{"formula": "Mg₆Ir₂Rh", "case": "slab model of the (0001) surface, about 8 Å thick (on the ordered crystal's own axes), with Hg for the outermost Mg", "xc": "hybrid DFT (HSE06)", "calculated band-gap energy [eV]": 0.0}
{"formula": "InBiTe2", "sg": "R3m", "case": "(11-20) surface, 13.1 Å film", "xc": "r²SCAN+SOC", "calculated band-gap energy [eV]": 0.4}
{"formula": "Pd₂Ga₂Al", "sg": "P-3m1", "case": "(10-10) surface plane, 11.0 Å film", "xc": "hybrid DFT (HSE06)", "calculated band-gap energy [eV]": 0.0}
{"formula": "RbNaCdO2", "sg": "C2/c", "case": "(001) surface, 7.2 Å film", "xc": "HSE12s", "calculated band-gap energy [eV]": 2.7}
{"formula": "La₆SeSO₆", "sg": "R3", "xc": "evGW0@r²SCAN", "calculated band-gap energy [eV]": 1.4}
{"formula": "IrCoZn₆", "sg": "Pmm2", "xc": "hybrid DFT (HSE06)", "calculated band-gap energy [eV]": 0.0}
{"formula": "K2MnH6", "sg": "Fm-3m", "case": "(110) surface, 8.6 Å film", "xc": "MS0", "calculated band-gap energy [eV]": 3.3}
{"formula": "YCu3P2", "sg": "P-3m1", "case": "(11-20) surface, 3.9 Å film", "xc": "hybrid DFT (HSE06)", "calculated band-gap energy [eV]": 0.9}
{"formula": "CsBH₄", "sg": "F-43m", "case": "(001) surface plane, 3.6 Å film", "xc": "GW (G0W0 from r²SCAN)", "remark": "doubtful", "calculated band-gap energy [eV]": 9.0}
{"formula": "Ba₈Mg", "sg": "I4/mmm", "xc": "TPSS", "calculated band-gap energy [eV]": 0.0}
{"formula": "In₂Al", "sg": "C2/c", "case": "(001) surface plane, 8.9 Å film", "xc": "HISS", "calculated band-gap energy [eV]": 0.0}
{"formula": "In₂Ga₃As₂Sb₃", "sg": "Imm2", "case": "(100) surface plane, 6.5 Å film", "xc": "hybrid DFT (HSE06)", "calculated band-gap energy [eV]": 0.4}
{"formula": "AlSb", "sg": "Cm", "case": "(010) surface plane, 8.0 Å film", "xc": "hybrid DFT (HSE06)", "calculated band-gap energy [eV]": 0.0, "experiment": "bulk AlSb (F-43m): band gap 1.63 eV (300 K)"}
{"formula": "SrZn₂F₆", "sg": "P-31m", "case": "(11-20) surface plane, 10.6 Å film", "xc": "HISS", "calculated band-gap energy [eV]": 7.7}
{"formula": "CrRh₈", "sg": "I4/mmm", "case": "(110) surface plane, 11.3 Å film", "xc": "HISS", "calculated band-gap energy [eV]": 0.0}
{"formula": "Ti₃VS₈", "sg": "Immm", "xc": "PBEsol+DMFT", "calculated band-gap energy [eV]": 0.0}